DFT results

We ran r²SCAN on the (10-10) surface of Sc3SnN2 (space group P6_3/mmc) and found that its surface energy γ is 1.4 J/m².